DFT results

Formula; Space group; Theory; Remark; ΔH_mix relative to LaGaO3 (Pnma) and LaAlO3 (Pnma) [meV per atom]
La2AlGaO6; P21/c; AM05; doubtful: it includes the strain energy of another functional's geometry; 5.628